Calculated properties

At the optB88-vdW//r²SCAN+rVV10 level, the reaction Si-H* + MoO2Cl2 → Si-MoO2Cl* + HCl (with one of its O inserted into a bond of the surface) on Si(100)-(2×1):H with one H per dimer atom (1.18 nm² of surface per supercell) (remark: r2SCAN+rVV10 missed its lab check on barriers; a lower, reacted state exists; a spin crossing wasn't calculated; a structure isn't fully relaxed; other bonds change too; the saddle may be that of another motion) shows a reaction barrier from the adsorbed state of 1.10 eV.
At the RPBE//r²SCAN+rVV10 level, the reaction O-AlMe2* + H → O-AlMe(CH2)* + H2 (hydrogen abstraction by a radical; following O-H* + AlMe3 → O-AlMe2* + CH4; the grafted Al is bonded to one O and one OH of the surface) on low-cristobalite SiO2(101) with 4.9 single silanol groups per square nanometre (slab model with a 1.63 nm² lateral cell) (remark: not checked against measurements) shows an energy barrier measured from the adsorbed state of 0.16 eV, an apparent activation energy (TS relative to the separated reactants) of 0.22 eV, a reverse barrier from the adsorbed products of 0.44 eV and a maximum uphill energy along the full pathway through desorption, from any state to any later one of 0.22 eV.
According to r²SCAN+rVV10, the ligand transfer F* + BCl3 → Cl* + BFCl2, which hands Cl to a top Ca atom (originally bonded to 7 F) on CaF2(111) (1.52 nm² cell) (remark: this method missed its lab check on barriers; a lower path may exist; the saddle may be that of another motion) has an energy barrier from the adsorbed state of 0.32 eV, an energy of the transition state relative to the isolated reactants of -1.04 eV, a reverse barrier from the adsorbed products of 0.11 eV and an effective activation energy E_a,eff (largest uphill climb from any state to a later one, desorption included) of 0.56 eV.
At the ωB97M-V//r²SCAN+rVV10 level, the reaction O-H* + Ru(chd)(CO)3 → O-Ru(CO)3(chd·H)* (Ru(chd)(CO)3 = tricarbonyl(1,3-cyclohexadiene)ruthenium) on a-Ta2O5 with a surface OH coverage of 4.7 per nm² (1.27 nm² of surface per supercell) (remark: r2SCAN+rVV10 missed its lab check on barriers; one patch of a glass that a learned potential made; the slab has a lower form) shows a reaction barrier from the adsorbed state of 1.31 eV and an apparent barrier (transition state vs. separated reactants) of 0.16 eV.
According to rev-vdW-DF2//r²SCAN+rVV10, the reaction O-H* + SiMe3(NMe2) → O-SiMe3* + HNMe2 (first ligand exchange) on GaN(0001), with OH on three in four of the top Ga atoms and H2O on the rest (slab model with a 1.05 nm² lateral cell) (remark: r2SCAN+rVV10 missed its lab check on barriers; a lower path may exist; the polar slab has an unscreened field) has an energy barrier measured from the adsorbed state of 1.29 eV, an apparent activation energy (TS relative to the separated reactants) of 0.69 eV, a reverse barrier from the adsorbed products of 1.42 eV and a maximum uphill energy along the full pathway through desorption, from any state to any later one of 1.29 eV.
According to r²SCAN+rVV10, the reaction Zr(NMe2)4 → Zr(NMe2)3* + NMe2* (with further changes of bonds; Zr(NMe2)4 = tetrakis(dimethylamido)zirconium) on Cu2O(100) with 5.6 bridging OH per nm² (a model of copper's native oxide) (1.43 nm² cell) (remark: this method missed its lab check on barriers; crowded by its periodic images; includes a rearrangement of the surface; the saddle may be that of another motion) has a reaction barrier from the adsorbed state of 0.56 eV.
According to RPBE//r²SCAN+rVV10, the reaction Br* + H* → HBr(g) (recombinative desorption) at two bonded surface atoms (Si-Br and Ge-H) on H-covered Si(110) surface, apart from the reacting sites (slab model with a 1.25 nm² lateral cell) (remark: r2SCAN+rVV10 missed its lab check on barriers) has an activation energy E_a of 2.10 eV, a reverse barrier from the adsorbed products of 0.03 eV and a maximum uphill energy along the full pathway through desorption, from any state to any later one of 2.10 eV.
At the rev-vdW-DF2//r²SCAN+rVV10 level, the reaction [C5H7O2]* + Hf(NEtMe)4 → NEtMe* + [C5H7O2]Hf(NEtMe)3* (Hf(NEtMe)4 = tetrakis(ethylmethylamido)hafnium) at a full inhibitor layer of acetylacetone (enol) (bound by Hacac + OH* → C5H7O2* + H2O; 3.3 per nm²) on amorphous HfO2 with 6.7 OH per nm² (1.19 nm² cell) (remark: not checked against measurements; a higher saddle may lie on the way; an unconfirmed saddle; crowded by its periodic images; one patch of a glass that a learned potential made) shows a reaction barrier from the adsorbed state of 2.59 eV.
According to optB88-vdW//r²SCAN+rVV10, the reaction Mo(NtBu)2(NMe2)2 → Mo(NtBu)(NMe2)2* + NtBu* (Mo(NtBu)2(NMe2)2 = bis(tert-butylimido)bis(dimethylamido)molybdenum) on clean W(110) surface (1.48 nm² of surface per supercell) (remark: r2SCAN+rVV10 missed its lab check on barriers; other bonds change too; the saddle covers only part of the step) has a reaction barrier from the adsorbed state of 0.30 eV and an apparent barrier (transition state vs. separated reactants) of -4.50 eV.
According to r²SCAN+rVV10, the reaction SiMe3(NMe2) → C5H14NSi* + H* (by C-H scission; SiMe3(NMe2) = (dimethylamino)trimethylsilane) on clean Ir(111) surface (1.02 nm² of surface per supercell) (remark: this method missed its lab check on barriers) has a reaction barrier from the adsorbed state of 0.38 eV and an apparent barrier (transition state vs. separated reactants) of -1.03 eV.
According to rev-vdW-DF2//r²SCAN+rVV10, the reaction Ge-H* + Ge2H6 → Ge-GeH2(GeH3)* + H2 on Ge(100)-(2×1):H with one H per dimer atom (1.28 nm² of surface per supercell) (remark: r2SCAN+rVV10 missed its lab check on barriers; a lower path may exist) has a reaction barrier from the adsorbed state of 1.47 eV and an apparent barrier (transition state vs. separated reactants) of 1.13 eV.
According to optB88-vdW//r²SCAN+rVV10, the reaction N-H* + SiMe3(NEt2) → N-SiMe3* + HNEt2 (SiMe3(NEt2) = (diethylamino)trimethylsilane) on amorphous Si3N4 with 4.3 NH2 and 4.3 NH per nm² (1.16 nm² cell) (remark: r2SCAN+rVV10 missed its lab check on barriers; its edge-sharing tetrahedra may be unusually reactive; one patch of a glass that a learned potential made; the slab has a lower form) has a reaction barrier from the adsorbed state of 1.48 eV and an apparent barrier (transition state vs. separated reactants) of 0.49 eV.
According to r²SCAN+rVV10, the etch step *RuO2Cl + *Cl → RuO2Cl2(g) (the Ru is an adatom, and takes Cl from the terrace) on Ru(0001) with 4.0 Cl per nm² on its terrace (1.01 nm² cell) (remark: not checked against measurements; a higher saddle may lie on the way) has an energy barrier of 0.50 eV, a reverse barrier from the adsorbed products of 0.24 eV and an effective activation energy E_a,eff (largest uphill climb from any state to a later one, desorption included) of 6.11 eV.
At the r²SCAN+rVV10 level, the reaction [C4H10N]* + Ru(tmm)(CO)3 → [C4H10N]Ru(tmm)(CO)2* + CO (Ru(tmm)(CO)3 = tricarbonyl(trimethylenemethane)ruthenium) at a full inhibitor layer of butylamine (bound by BuNH2 → C4H10N* + ½ H2; 5.6 per nm²), less one molecule per cell, on clean TiN(100) (1.78 nm² of surface per supercell) (remark: not checked against measurements; a higher saddle may lie on the way; a spectator ligand has slipped on or left its metal; an unconfirmed saddle; its electronic state is in doubt) shows a reaction barrier from the adsorbed state of 2.37 eV.
At the RPBE//r²SCAN+rVV10 level, the reaction Mo(CO)6 → Mo(CO)5* + CO* on bare NiAl(110) (0.92 nm² cell) (remark: r2SCAN+rVV10 missed its lab check on barriers) shows a reaction barrier from the adsorbed state of -0.04 eV and an apparent barrier (transition state vs. separated reactants) of 1.40 eV.
At the r²SCAN+rVV10 level, the reaction NH3(g) → NH2* + H* (dissociative adsorption; NH2 goes to the Ga atom and H to the N atom) at two bonded surface atoms (bare Ga and bare N) on clean (10-10) face of GaN in which one indium atom occupies the nearest like surface site sharing no bond with the reaction site (slab model with a 1.32 nm² lateral cell) (remark: this method missed its lab check on barriers; the adsorbed state is at another site) shows an energy barrier measured from the adsorbed state of 0.93 eV.